- Zn₄S₃Se [Amm2], neutral vacant zinc site (Va_{Zn}) (next to 2 S and 2 Se), calculated in a cell of 48 atoms: PBE calculated maximum bandgap in the neighbourhood of the Fermi energy 1.619 eV, calculated energy gap between occupied and unoccupied states 0.000 eV
- Na₃BN₂ [P2₁/c], neutral interstitial boron (Bᵢ), calculated in a cell of 24 atoms: PBE calculated maximum bandgap in the neighbourhood of the Fermi energy 1.109 eV, calculated energy gap between occupied and unoccupied states 0.482 eV
- ScInAlN3 [P-3m1], Pb substituting for Sc, 1 in 8: r2SCAN+rVV10 calculated maximum bandgap in the neighbourhood of the Fermi energy 0.534 eV, calculated energy gap between occupied and unoccupied states 0.000 eV
- BaSrTi₂O₆ (BST 50/50) [R3m]: PBEsol calculated maximum bandgap in the neighbourhood of the Fermi energy 2.066 eV, calculated energy gap between occupied and unoccupied states 2.066 eV; vs experimental value: Ba0.5Sr0.5TiO3 (alloy, Pm-3m): optical gap 3.96 eV (film)